Calculated properties

| compound | system | functional | remark | result |
|---|---|---|---|---|
| alpha-quartz SiO2 | complex of a H interstitial defect and As replacing Si, total magnetic moment 1 μB for q = +1 and 0 μB for q = 0, metastable configuration at q = +1 | r2SCAN + one-dimensional multiphonon theory with HSE06 coupling | it has rearranged away from the named sites; one charge is never the lowest (negative U); from an extrapolated curve; such values missed their lab check badly, and real capture can be far faster | direct multiphonon hole capture cross-section at 300 K, charge state 0 6.1e-16 cm² |
| bare Ru(0001) | reaction Ru(acac)2(CO)2 → Ru(acac)(CO)2* + acac* (Ru(acac)2(CO)2 = bis(acetylacetonato)dicarbonylruthenium) at a full inhibitor layer of (dimethylamino)trimethylsilane (bound by SiMe3(NMe2) → SiC5H14N* + ½ H2; 1.9 per nm²), 1.57 nm² cell | optB88-vdW//r2SCAN+rVV10 | not checked against measurements; the inhibitors move aside, over an unknown barrier | final-state energy with products adsorbed, relative to reactants at infinite separation -0.40 eV |
| gallium vacancy near the heterointerface of pseudomorphic Al0.5Ga0.5N grown on GaN(0001) | 6.0 Å into the Al0.5Ga0.5N from interface 2, the N face, (000-1), of GaN against Al0.5Ga0.5N, at a site bonded to 4 N, Fermi level at the VBM of GaN, against α-Ga | HISS | one site in one model; a hybrid's energy for a metal is a doubtful reference; not checked against measurements | ΔH_f (q = 0) 8.07 eV; ΔH_f (q = -1) 9.53 eV; ΔH_f (q = -2) 11.52 eV |
| elementary step hfac* + H2O* → H(hfac)* + OH* over Rh(111) | Hhfac: hexafluoroacetylacetone (enol), hfac: hexafluoroacetylacetonate | optB88-vdW//rev-vdW-DF2 | not checked against measurements | ΔE_rxn (species adsorbed separately) 0.06 eV |